Calculated properties

With r2SCAN, we obtain for NbOs(111) (Pm-3m, No. 221) a vacuum work function of 3.81 eV. With r2SCAN, we obtain for V6IrAl(210) (Pm-3, No. 200) a vacuum work function of 4.25 eV. With r2SCAN, we obtain for Tm3CdN(210) (Pm-3m, No. 221) a vacuum work function of 2.97 eV. Calculations on the (10-12) surface of V4SiC3 (P63/mmc) with r2SCAN yield a vacuum work function of 3.89 eV. Calculations on Mo3Al2N(110) (P4_132, No. 213) with r2SCAN yield a vacuum work function of 4.37 eV. With r²SCAN+rVV10, we obtain for Sc2TaB6(21-31) (P6/mmm, No. 191) a vacuum work function of 3.74 eV. Calculations on Sc4ZrO(001) (C2/c, No. 15) with r²SCAN+rVV10 yield a vacuum work function of 3.13 eV. Calculations on Ru4Ir3(10-14) (R-3m, No. 166) with r2SCAN yield a vacuum work function of 5.05 eV.